compound; space group; system; functional; remark; highest phonon wavenumber at q = 0 (without LO–TO splitting) [1/cm]
BaYAu2O5; No. 123; -; MACE-MPA-0 (machine-learned potential); without LO-TO splitting; 551
Li3Ca3CdPb; No. 166; -; MACE-MPA-0 (machine-learned potential); without LO-TO splitting; 264
Ge4C; No. 12; -; LDA; without LO-TO splitting; 662
In2TeSe; No. 160; -; PET-OMat-S+D3(BJ) (machine-learned potential); without LO-TO splitting; 208
tantalum diselenide (TaSe2); -; 2D sheet; optB88-vdW; without LO-TO splitting; 251
In2GaAsSb2; No. 156; -; PBEsol; without LO-TO splitting; 211
WMoSe4; No. 59; uniaxial [001] strain of -3%; GFN1-xTB (tight binding); without LO-TO splitting; 310
NbTi2O6; P-3m1; -; MACE-MPA-0 (machine-learned potential); without LO-TO splitting; 510